{"compound": "ordered SnS0.4Se0.6", "space_group": "I4/mmm", "system": "using the Pb5S2Se3 cell parameters", "method": "r²SCAN50", "remark": "doubtful: the cells may differ in a second way, such as a distortion that only some of them made, so their differences needn't come from the stated change", "theoretical smallest valence-to-conduction band gap at the same k-point [eV]": 1.486}
{"compound": "PbSiC", "space_group": "P-3m1", "method": "DFT (PBEsol)", "frequency of the lowest Γ-point optical mode (negative values denote imaginary frequencies) [cm^-1]": -25.91}
{"compound": "1T-TaSe2", "space_group": "P-3m1", "system": "-0.8% strain applied along the [11-20] axis", "method": "r²SCAN+D3(BJ)", "unit-cell edge length a [angstrom]": 3.479, "length of lattice vector c [angstrom]": 6.289, "ρ [g/cm3]": 8.577, "mean nearest-neighbour (NN) spacing [angstrom]": 2.587, "shortest Ta–neighbor distance in the first coordination shell [angstrom]": 2.587, "longest Ta bond length in the first coordination shell [angstrom]": 2.591, "observed": "unstrained TaSe2 (1T, P-3m1): density 8.569 g/cm³; unstrained TaSe2 (CdI2 type, P-3m1): a = 3.48 Å"}
{"compound": "TaNiAl", "space_group": "Imma", "method": "PET-OMat-S (machine-learned potential)", "K_0 [GPa]": 184}
{"compound": "Hf3NbCN3", "space_group": "Pm-3m", "method": "DFT (PBEsol)", "theoretical bandgap energy [eV]": 0.00}
{"compound": "Cs2Al2P2S", "space_group": "C2/m", "method": "PET-OMat-S (machine-learned potential)", "Hill shear modulus [GPa]": 16.44, "Hill-averaged Young's modulus [GPa]": 40.46, "VRH Poisson's ratio": 0.231, "longitudinal wave speed c_L in a polycrystal [km/s]": 3.701, "transverse acoustic velocity v_T in polycrystalline form [km/s]": 2.190, "Debye temperature from elastic constants [K]": 236.1}
{"compound": "ordered CdGe0.5Si0.5Sb2", "space_group": "I-4", "method": "DFT (PBEsol)", "remark": "without LO-TO splitting", "highest-frequency Γ mode without LO–TO splitting [cm^-1]": 322}
{"compound": "Ca3Ga2O6", "space_group": "I4/mmm", "system": "under 9 GPa", "method": "DFT (LDA)", "volume [A^3/atom]": 11.3}
{"compound": "Mg3Sc4Cu", "space_group": "P4/mmm", "method": "DFT (r2SCAN)", "ρ [g/cm3]": 3.014, "mean nearest-neighbour (NN) spacing [angstrom]": 3.019, "unit-cell edge length a [angstrom]": 3.316, "length of lattice vector c [angstrom]": 15.85, "average Cu-site bond length (8 nearest neighbors) [angstrom]": 2.801}
{"compound": "Tl3Cd2Cl7", "space_group": "I4/mmm", "method": "DFT (r2SCAN)", "volume [A^3/atom]": 29.2}
{"compound": "CaSi2Al2", "space_group": "P4/nmm", "method": "r²SCAN+SOC", "D(E) averaged from about 0.2 eV below to about 0.2 eV above E_F [states/eV per atom]": 0.339}
{"compound": "RbTaF6", "space_group": "Fm-3m", "system": "+3% uniaxial strain along [111]", "method": "MN12-L", "theoretical smallest valence-to-conduction band gap at the same k-point [eV]": 7.598}
{"compound": "Y2Pt3NiAl2", "space_group": "P3m1", "method": "PET-OMat-S (machine-learned potential)", "K_0 [GPa]": 113}
{"compound": "B4PAsSb2", "space_group": "Pmm2", "system": "under 2 GPa", "method": "DFT (LDA)", "theoretical smallest valence-to-conduction band gap at the same k-point [eV]": 0.324}
{"compound": "Sc4Ru", "space_group": "I4/m", "method": "DFT (PBEsol)", "c33 [GPa]": 162.4, "c44 [GPa]": 36.07, "VRH Poisson's ratio": 0.300, "longitudinal wave speed c_L in a polycrystal [km/s]": 5.022, "transverse acoustic velocity v_T in polycrystalline form [km/s]": 2.682, "Debye temperature from elastic constants [K]": 324.6}
{"compound": "Cu2SiS3", "space_group": "Cmc21", "system": "-2% strain applied along the [100] axis", "method": "SG4", "volume [A^3/atom]": 16.9}
{"compound": "Hf2ZrRh", "space_group": "P4/mmm", "system": "+1.6% strain applied along the [110] axis", "method": "HSEsol+SOC", "D(E) averaged from about 0.2 eV below to about 0.2 eV above E_F [states/eV per atom]": 0.686, "mean Fermi speed [10⁵ m/s]": 4.072, "strain-induced change in total energy [meV atom⁻¹]": 2.526, "applied uniaxial stress (σ > 0 for tension) [GPa]": 2.557}
{"compound": "GaAlPN", "space_group": "Pmm2", "method": "DFT (LDA)", "volume [A^3/atom]": 14.9}
{"compound": "GeSi2", "space_group": "P-3m1", "system": "biaxially strained by +1.5% in the (0001) plane", "method": "WC", "volume [A^3/atom]": 21.5}
{"compound": "Ge5Si", "space_group": "I-4m2", "system": "-0.8% biaxial strain in the (001) plane", "method": "B3PW91", "remark": "doubtful: the k-mesh, or the interpolation on it, may be too coarse", "theoretical smallest valence-to-conduction band gap at the same k-point [eV]": 1.595}
{"compound": "BaAg2Sn2", "space_group": "I4/mmm", "method": "WC", "D(E) averaged from about 0.2 eV below to about 0.2 eV above E_F [states/eV per atom]": 0.372}
{"compound": "CuSn2", "space_group": "Fm-3m", "method": "hybrid DFT (HSE06)", "formation energy per atom [eV per atom]": 0.07}
{"compound": "RbKHgO2", "space_group": "I4mm", "method": "DFT (r2SCAN)", "formation energy per atom [eV per atom]": -1.17}
{"compound": "ordered Mo1.5W0.5N", "space_group": "Pmm2", "system": "+1% strain applied along the [001] axis", "method": "DFT (r2SCAN)", "volume [A^3/atom]": 12.0}